Ta(CH3)3Cl2···HCl precursor complex on the gas-phase protolysis pathway to Ta(CH3)2Cl3 + CH4, singlet state
functional: PW6B95-D3(BJ)//ωB97X-D3(BJ)
remark: not checked against measurements
relative enthalpy ΔH at 298 K (isolated reactants taken as zero): -12.1 kJ/mol

MoO2F···SiCl3F product complex formed by gas-phase abstraction from MoO2F2 by SiCl3, in the doublet electronic state
functional: r²SCAN-D4//ωB97X-D3(BJ)
remark: not checked against measurements
relative enthalpy ΔH at 298 K (isolated reactants taken as zero): -73.3 kJ/mol